First-principles data

[r2SCAN+rVV10] triclinic CaP15 [P-1, #2]: Ca 3d contribution to N(EF) in states per eV per Ca atom = 0.28, P 3p contribution to N(EF) in states per eV per P atom = 0.21
[r2SCAN meta-GGA] tetragonal HgGdSbO [P4/nmm, #129]: magnetization M = 0.00 Bohr magnetons per atom
[r2SCAN meta-GGA] rhombohedral Hf4YS8 [R-3m, #166]: bulk modulus B = 65 GPa
[HSE06 hybrid DFT] triclinic VKH2Cl8 [P-1, #2]: calculated smallest direct gap = 1.93 eV, calculated band gap including spin-orbit coupling = 1.93 eV
[r2SCAN+rVV10] tetragonal Y2LaSb2 [P4/mbm, #127]: Y–Sb nearest-neighbor distance = 3.16 Å, La–Sb nearest-neighbor distance = 3.24 Å
[r2SCAN meta-GGA] tetragonal InPd4La2P3 [P-4m2, #115]: Drude plasma frequency = 3.18 eV, root-mean-square Fermi velocity = 5.09 ×10⁵ m/s, λ × ρ0 = 25.7 ×10⁻¹⁶ Ω m², lowest Drude plasma frequency = 2.35 eV, maximum plasma frequency = 3.53 eV, resistivity–mean free path product along the best axis = 20.6 ×10⁻¹⁶ Ω m²
[r2SCAN + spin-orbit coupling] tetragonal Cd3Rb4Cl10 [I4/mmm, #139]: r2SCAN Eg w/ SOC = 2.91 eV
[r2SCAN+U shifted to the HSE06 gap] orthorhombic NiSrF5 [P2_12_12_1, #19]: RI (long-wavelength limit) = 1.66, high-frequency dielectric constant = 2.76, RI at 589 nm = 1.71, long-wavelength Δn = 0.049, double refraction for 589 nm light = 0.070, Vd = 14
[r2SCAN meta-GGA] orthorhombic Ag4Mg [Immm, #71]: ratio of absorption cross-section to particle volume for a small sphere suspended in water at wavelengths of 400 to 700 nm = 29 μm²/μm³, ratio of absorption cross-section to particle volume for a small sphere suspended in water at wavelengths of 700 to 1350 nm = 0.84 μm²/μm³
[r2SCAN meta-GGA] hexagonal MnCrP [P-62m, #189] (remark: metallic, and in good metals electrons carry most of the heat): ratio of bulk to shear moduli (K/G) = 1.33, longitudinal acoustic velocity = 5.31 km s⁻¹, speed of sound (transverse waves) = 3.25 km s⁻¹, vm = 3.59 km s⁻¹, ΘD = 448 K, lower limit of lattice thermal conductivity = 1.2 W/(m K)
[r2SCAN meta-GGA] Ba2Zn3InGe4 [P-4m2]: absorptive part ε2 of the interband dielectric function averaged from 800 to 2500 nm = 14
[r2SCAN meta-GGA] monoclinic Sn2Pd8P [C2/m, #12]: unscreened free-electron (Drude) plasma energy = 4.41 eV, smallest principal value of unscreened ħω_p = 3.22 eV, −Re(ε)/Im(ε) at a wavelength of 633 nm = 0.26, percentage of solar radiation absorbed by an opaque slab = 39 %, T_vis of a 10 nm film = 27 %, width of the hyperbolic region = 0.00 eV
[r2SCAN+rVV10] monoclinic La6As3Te2Se [C2/m, #12]: La–As nearest-neighbor distance = 3.02 Å, La–Se nearest-neighbor distance = 3.16 Å, La–Te nearest-neighbor distance = 3.23 Å
[r2SCAN meta-GGA] trigonal Sn2AuRh [P-3m1, #164]: elastic stiffness constant C11 = 153 GPa, elastic stiffness constant C12 = 109 GPa, elastic stiffness constant C13 = 77.8 GPa, elastic stiffness constant C33 = 241 GPa, elastic stiffness constant C44 = 50.6 GPa, elastic stiffness constant C14 = 6.5 GPa
[r2SCAN+rVV10] Ca8AsP3Br4 [R-3m]: 4p orbital population per Br atom (occupied states) = 5.7, occupied Br 4p band center relative to the valence band maximum = -4.55 eV
[r2SCAN+rVV10] monoclinic ScAgI4 [P2/m, #10]: mh* along b = 0.37 m_0, hole effective mass at 9° from the normal to the ab plane = 1.3 m_0, hole effective mass mh* at 9° from [100] = 3.0 m_0
[r2SCAN meta-GGA] LaPdAlN [P4/nmm]: elastic shear modulus = 52.1 GPa, Young's modulus = 137 GPa, Poisson's ratio (μ) = 0.31, density = 6.80 g/cm3, K = 120 GPa, universal anisotropic index = 0.67
[r2SCAN meta-GGA] NaNbO3 [R3c]: elastic stiffness constant C11 = 219 GPa, elastic stiffness constant C12 = 78.7 GPa, elastic stiffness constant C13 = 68.8 GPa, elastic stiffness constant C33 = 199 GPa, elastic stiffness constant C44 = 41.0 GPa, elastic stiffness constant C14 = 21.7 GPa
[r2SCAN+rVV10] C19H9F6O3P [R-3c]: distance to the convex hull = 194 meV/atom, cohesive energy (E_coh) = 5.50 eV per atom, density = 1.85 g/cm3
[HSE06 hybrid DFT] orthorhombic AlRb3As2 [Ibam, #72]: calculated energy gap = 1.03 eV
[r2SCAN meta-GGA] tetragonal GaScY2 [P4/mmm, #123]: 4d orbital population per Y atom (occupied states) = 2.1, barycentre of the filled part of the Y 4d band referenced to the Fermi energy = -1.35 eV, 3d orbital population per Sc atom (occupied states) = 1.7, barycentre of the filled part of the Sc 3d band referenced to the Fermi energy = -0.81 eV, 4s orbital population per Ga atom (occupied states) = 1.2, barycentre of the filled part of the Ga 4s band referenced to the Fermi energy = -6.25 eV
[r2SCAN meta-GGA] orthorhombic OsTb3 [Pnma, #62]: Drude plasma frequency = 2.05 eV, root-mean-square Fermi velocity = 2.61 ×10⁵ m/s, λ × ρ0 = 33.3 ×10⁻¹⁶ Ω m², lowest Drude plasma frequency = 1.99 eV, maximum plasma frequency = 2.13 eV, resistivity–mean free path product along the best axis = 31.9 ×10⁻¹⁶ Ω m²
[r2SCAN meta-GGA] tetragonal AlFeZr4 [P4/mcc, #124]: average Bader charge of Zr = 0.73 e, average Bader charge of Fe = -1.61 e, average Bader charge of Al = -1.29 e
[r2SCAN + spin-orbit coupling] triclinic C11H8Cl4N3ORe [P-1, #2]: valence-band spin-splitting energy = 0.00 meV, valence-band spin-splitting coefficient α = 0.00 eV Å, CB spin splitting = 0.00 meV, conduction band spin splitting parameter αc = 0.00 eV Å